Task: estimate the r²SCAN+rVV10 result for CsAuCdTe2 (space group Cmme).
Answer: hole eff. mass (directional harmonic avg.) 0.561 m_0